Calculated properties

Calculations on PtAlSi [Pnma, No. 62] with DFT-r2SCAN yield a spectral width of the hyperbolic region of 0.00 eV, a chroma of 0.00, a perceptual lightness L* of 73, a redness (a*) of 0.00, a colour coordinate b* of 0.00 and a smallest principal value of ħω_p of 5.40 eV.
With optB86b-vdW, we obtain for yttrium diselenide [P4/nmm, No. 129] a density ρ of 6.04 g/cm^3 and a density of states at the Fermi level of 0.15 per eV per atom.
With r²SCAN+rVV10, we obtain for gallium [Fm3̄m, No. 225] a formation energy per atom of 0.12 eV atom⁻¹.
Calculations on InTiNbN₄ [Ima2, No. 46] with DFT-r2SCAN yield an atomic volume of 12.3 Å^3/atom.
With DFT-PBEsol, we obtain for SrAu₂Zn₃ [P6/mmm, No. 191] an atomic volume of 19.0 Å^3/atom.
Calculations on Zn₂Te [Fm3̄m, No. 225] with r²SCAN+rVV10 yield a formation energy per atom of 0.25 eV atom⁻¹.
With DFT-r2SCAN, we obtain for Zr₂Si₃ [Pmmn, No. 59] an atomic volume of 17.1 Å^3/atom.
With DFT-r2SCAN, we obtain for Mg₂SeS [P4̄m2, No. 115] a net magnetic moment μ of 0.00 μB/atom.
With r²SCAN+rVV10, we obtain for Cs2SnGeBr6 [Cm] a density ρ of 4.22 g/cm^3, an energy above the lowest-energy combination of other phases of 21 meV per atom and a cohesion energy of 3.09 eV atom⁻¹.
Calculations on Ca3Cu2(CN2)N2 [P-4m2] with DFT-HSE06 yield a calculated band gap Eg of 1.15 eV.
Calculations on Ba₂HgWO₆ [Fm3̄m, No. 225] with derived from a calculation of effective masses (r²SCAN on HSE06's structure, without spin-orbit coupling) yield an average effective mass m* of the heavier carrier relative to that of the lighter carrier, calculated with r²SCAN of 1.74.
Calculations on AgSb2Se3Cl [P-1] with r²SCAN+rVV10 yield an atomic volume of 24.7 Å^3/atom.
Calculations on CuNiCo2O4 [P2/m] with r²SCAN+U yield a formation energy per atom of -1.09 eV atom⁻¹.
Calculations on Cs5TaCu2P4 [P21/c] with DFT-r2SCAN yield an atomic volume of 34.0 Å^3/atom.
Calculations on Mg2SnCl6 [P-31m] with DD-RSH-CAM with spin-orbit coupling yield a calculated DD-RSH-CAM minimum direct gap minus fundamental gap of 0.00 eV.
Calculations on Cs₃BN₂ [C2/c, No. 15] with DFT-HSE06 yield a calculated Eg (direct) of 2.73 eV.